DFT results

Formula; Space group; System; Theory; Remark; Result
Ge(100)-(2×1) with coadsorbed OH and H (one pair per dimer, all OH along one edge of the dimer row); -; "band of the symmetric C-H stretch of CH3 bonded to N (mixed with the C-H stretch of CH2 bonded to C and N; 3 modes per cell) at the reacting site after the step O-H* + Hf(NEtMe)4 → O-Hf(NEtMe)3* + HNEtMe, cell covering 1.3 square nanometres"; rev-vdW-DF2; the product may have lower forms; ω_harm (intensity-weighted mean) 2854 cm-1
dinickel silicide; Pnma; point defect P(Si); RPBE + defect scattering theory; not checked against measurements; average residual resistivity per at.% over crystal directions, dilute limit 3.97 μΩ cm per at.%
amorphous InGaZnO4 (cooled at 270 K/ps); -; O atom (bonded to 2 In and 1 Ga at 1.86 to 2.13 Å), defect-free, quenched sample 3; LAK on r2SCAN geometries; "such values missed their lab check; a learned potential made the glass"; electric quadrupole coupling constant C_Q of the O-17 nucleus 4.30 MHz
ordered Hf0.5Zr0.5O2; Pc; nearest-neighbor Va(O)–Va(O) pair, polar orthorhombic phase, alternating Hf and Zr (001) planes, charge state +2, at the O site coordinated by 2 Hf (2.04–2.13 Å) and 1 Zr (2.17 Å) and the O site coordinated by 2 Hf (2.12–2.24 Å) and 2 Zr (2.15–2.26 Å); r²SCAN; the vacancy's electrons may be shared out unevenly; "Bader atomic charge at a single O site (distance to defect centre: 3.8 Å) -1.35 e; Bader atomic charge at a single O site (distance to defect centre: 3.9 Å) -1.33 e; Bader atomic charge at a single Zr site (distance to defect centre: 3.9 Å) 2.63 e; Bader atomic charge at a single O site (distance to defect centre: 4.1 Å) -1.33 e; Bader atomic charge at a single O site (distance to defect centre: 4.6 Å) -1.32 e; Bader atomic charge at a single Zr site (distance to defect centre: 5.8 Å) 2.68 e"
Mo(C6H6)2 adsorption complex on clean Cu(111); -; undissociated, 1.14 molecules/nm²; rev-vdW-DF2; the same calculation in r2SCAN+rVV10 missed its lab check; ΔE_ads (negative means binding) -0.84 eV
dangling bond on a silicon atom with two nitrogen and one oxygen nearest neighbors, in the vicinity of the Si2N2O/Si(001) interface; -; 3.5 Å into the amorphous Si2N2O from interface 1, total charge 0, reaction: Si• + HCl → Si-Cl + H; RPBE; "one path at one site in one model; an end point may not be fully relaxed; more than one step, with one saddle converged; the path dips below its start; not checked against measurements"; forward activation energy 0.40 eV
CdAuCa; Pnma; relaxed using the r2SCAN functional, b the shortest axis and c the longest; PBEsol + Boltzmann transport with a constant mean free path; not checked against measurements; "Δρ⊥/ρ0 (orbital, averaged over three axes, Bλ = 100 T·nm) 3.2 %; Δρ⊥/ρ0 (orbital, averaged over three axes, Bλ = 1000 T·nm) 59 %; longitudinal Lorentz-force magnetoresistance Δρ/ρ0 (three-axis mean, B × mean free path = 100 T nm) 1.4 %; longitudinal Lorentz-force magnetoresistance Δρ/ρ0 (three-axis mean, B × mean free path = 1000 T nm) 21 %"
antipolar orthorhombic (Pbca) HfO2 with In on 12.5% of the cation sites and Nb on 12.5% of the cation sites; -; stress-free, one quasi-random Hf24In4Nb4O64 cell; LDA; not checked against measurements; energy relative to the polar orthorhombic Pca2_1 phase -16.1 meV per formula unit
H at an interstitial site in amorphous Ga-Zn oxide (Ga:Zn = 1:1 at. ratio); -; site-averaged value; DD-PBE0; "a learned potential made the glass; leaves out levels buried in the valence band, so may be too shallow"; ε_occ(H) − E_CBM, q = -1 -3.63 eV
Mg2BaLi2Si2; R-3m; r2SCAN lattice parameters and atomic positions; r2SCAN + SOC + Boltzmann transport with a constant mean free path; "not checked against measurements; its Fermi surface is small, so slight doping could change this greatly; it has a gap, or nearly one, in some functional, so may be no metal"; "Δρ⊥/ρ0 (orbital, averaged over three axes, Bλ = 100 T·nm) 4.5 %; Δρ⊥/ρ0 (orbital, averaged over three axes, Bλ = 1000 T·nm) 210 %; longitudinal Lorentz-force magnetoresistance Δρ/ρ0 (three-axis mean, B × mean free path = 100 T nm) 1.5 %; longitudinal Lorentz-force magnetoresistance Δρ/ρ0 (three-axis mean, B × mean free path = 1000 T nm) 28 %"
CH3C(O)2CHC(CH3)O(ads) → CH3C(O)2CHC(CH2)O(ads) + H(ads) on the Ru(10-15) surface; -; -; harmonic transition-state theory on rev-vdW-DF2; this method missed its lab check on barriers; "base-10 logarithm of the forward reaction rate constant in s⁻¹ at 200 °C 11.5; base-10 logarithm of the forward reaction rate constant in s⁻¹ at 300 °C 11.7; base-10 logarithm of the forward reaction rate constant in s⁻¹ at 400 °C 11.8; lg(k_rev/s⁻¹) at 300 °C, site-normalised, unit coverages 5.2"
alpha-quartz silicon(IV) oxide; -; nearest-neighbor S(O)–Al(Si) pair, charge -1, atom: S with 1 Si at 2.03 Å and 1 Al at 2.21 Å, part of the defect; r²SCAN; -; ground-state Bader charge of S -1.44 e
amorphous HfO2 with 6.7 OH per nm²; -; "reaction O-[C3H9Si]* + Hf(NMe2)4 → O-Hf(NMe2)3* + [C3H9Si]NMe2 (Hf(NMe2)4 = tetrakis(dimethylamido)hafnium) at a full inhibitor layer of chlorotrimethylsilane (bound by SiMe3Cl + H* → SiC3H9* + HCl; 2.5 per nm²), less one molecule per cell,, 1.19 nm² cell"; HSE06-D3(BJ)//r2SCAN+rVV10; "not checked against measurements; from a constrained structure, not a true saddle; one patch of a glass that a learned potential made; other bonds change too"; "transition-state energy relative to the separated reactants -0.18 eV; energy barrier with respect to the adsorbed state 1.10 eV"
C on O's site in a stack of amorphous Al2O3 between Mo(110) electrodes with 6.2 more O per nm²; -; site coordinated to 1 Al and 3 Mo, 0.9 Å from the electrode's surface plane at interface 1, 8.9×10¹³ cm⁻²; LAK; "one site in one model; the defect moves or rebonds away from this site; includes another atom's leaving its site; includes a wider rearrangement of the stack; not checked against measurements"; energy of formation with respect to graphite and isolated O2 molecules, with the Fermi level set by the electrode 3.27 eV
2-atom nickel nucleus on the clean distorted cubic TaN(100) surface; -; lowest-energy structure found, unreacted with the surface; r2SCAN+rVV10; "this method missed its lab check; the slab's magnetism may be an artefact; a soft, vacancy-free slab, unlike the real crystal"; "island binding energy per atom with respect to well-separated adatoms (> 0 if bound) 0.51 eV; E_detach (one atom to an isolated adatom) 1.01 eV; formation energy per atom relative to the bulk metal 1.17 eV; per-atom atomization energy of the supported cluster, to free atoms and the bare surface 3.67 eV"
Al(CH2CHCH2)(C2H5)2 adsorbed on Al/Co-terminated CoAl(110); -; -; RPBE//rev-vdW-DF2; "the same calculation in rev-vdW-DF2 missed its lab check on binding energies; a bond is so stretched that an adsorbate may be little more than its pieces"; "adsorption Gibbs free energy ΔG_ads(T, p) at T = 200 °C and p = 10 Pa, harmonic approximation 0.19 eV; adsorption Gibbs free energy ΔG_ads(T, p) at T = 300 °C and p = 10 Pa, harmonic approximation 0.47 eV; adsorption Gibbs free energy ΔG_ads(T, p) at T = 400 °C and p = 10 Pa, harmonic approximation 0.76 eV"